Computed values

Compound & Symmetry & Method & Result \\
\hline
LiCuMgGeS$_{4}$ & I$\bar{4}$ & HSE06+D3 & calculated minimum vertical gap between the valence and conduction bands 2.98 eV; calculated band gap with SOC 2.97 eV; density 3.22 g cm⁻³; ΔE vs. competing phases 16 meV atom⁻¹ \\
TlNbO$_{3}$ & P2$_{1}$/c & r2SCAN+rVV10 & density 7.65 g cm⁻³; ΔE vs. competing phases 11 meV atom⁻¹; atomization energy per atom 5.88 eV per atom \\